First-principles data

* amorphous InGaZnO4, O atom (bonded to 2 Ga and 1 Zn; 3.10 Å from the defect) at interstitial H (charge -1; as a hydroxyl; nearest metals Ga at 2.4 Å, Zn at 2.7 Å, In at 2.7 Å, Ga at 2.9 Å and Ga at 3.0 Å): r2SCAN meta-GGA (remark: not checked against measurements; a learned potential made the glass; metals trap two of the electrons, and in HSE06 such forms are almost never as stable as charge +1; includes a lasting rearrangement of the glass; without the cell's charged background, about 0.2 eV higher per unit of positive charge; with the core hole its sign may differ) initial-state O 1s core-level shift (CLS) from the mean O binding energy in the defect-free film 0.54 eV, change in the atom's initial-state O 1s binding energy on introducing the defect 0.03 eV